Compound	Symmetry	System	Theory	DOS near E$_F$ (about ±0.2 eV) [states/eV per atom]	Average v$_F$ [10⁵ m/s]
rhombohedral TaSe$_2$	R$\bar{3}$m	uniaxially strained by +2.4% along [1$\bar{1}$00], zero transverse strain	HSE06+D3(BJ)	0.453	6.109